SrPdAg4 (#187) by DFT (PBEsol) => phonon-limited resistivity at 300 K 7 μΩ cm
Ba3Lu2O7 (I4/mmm), at 12 GPa by DFT (PBEsol) (remark: without LO-TO splitting) => highest zone-center phonon 642 cm⁻¹
BiSbTe3 (C2/m) by DFT-LDA => volume 33 Å³ per atom
In2GaAsSb2 (P-4m2) by DFT (PBEsol) => shear modulus (Hill average) 24.41 GPa, Young's modulus (Hill average) 62.85 GPa, elastic constant C11 85.18 GPa, elastic constant C12 24.46 GPa, elastic constant C13 37.99 GPa, elastic constant C33 72.18 GPa
BaB2PbO6 (R-3), +3% biaxial strain in the (10-10) plane by HSE06 hybrid DFT => calculated smallest direct gap 3.862 eV
Sr6Se3TeS2 (C2/m) by DFT (PBEsol) => lowest optical phonon at the zone centre (negative if imaginary) 57.86 cm⁻¹, mean electronic relative permittivity 5.385, long-wavelength refractive index (mean over directions) 2.321
Hf2ZrCN2 (#139) by PET-OMAD-S (machine-learned potential) => shear modulus (Hill average) 160.6 GPa, Young's modulus (Hill average) 395.1 GPa, elastic constant C11 447.9 GPa, elastic constant C12 192.4 GPa, elastic constant C13 97.63 GPa, elastic constant C33 526.1 GPa
BeHg3Te2S2 (#35) by DFT (PBEsol) => highest zone-centre vibration of the computed cell 535.6 cm⁻¹
VZn (#11), lattice parameters set to VCu values by optPBE-vdW => density of states within about 0.2 eV of the Fermi level 0.863 states/eV per atom
AgIn2PS2 (#119) by HSE06 hybrid DFT (remark: doubtful: it includes the strain energy of another functional's geometry) => formation energy -0.5 eV per atom
InAlS3 (#160), biaxially strained by +2.25% in the (0001) plane by PBEsol on HSE06 bands + spin-orbit coupling => electron mobility at 300 K (mean over directions) 200.9 cm²/(V s), electron mobility at 300 K (in the strained plane, on average) 222.1 cm²/(V s), electron mobility at 300 K (normal to the strained plane) 158.5 cm²/(V s)
V5Ir (#65) by HSE06 hybrid DFT => volume 13 Å³ per atom
MgAg2SnSe4 (#111) by r2SCAN meta-GGA => formation energy -0.6 eV per atom
YRhPtAu (#47) by PET-OMAD-S (machine-learned potential) => lowest optical phonon at the zone centre (negative if imaginary) 109.1 cm⁻¹
RuLiZn2 (#225) by DFT (PBEsol) => phonon-limited resistivity at 300 K 10 μΩ cm
Ti2VIr2CuGa2 (P-4m2) by DFT (PBEsol) => density of states within about 0.2 eV of the Fermi level 0.327 states/eV per atom, spin polarisation near the Fermi level 2.93 %, shear modulus (Hill average) 76.66 GPa, Young's modulus (Hill average) 204.0 GPa, elastic constant C11 329.2 GPa, elastic constant C12 93.68 GPa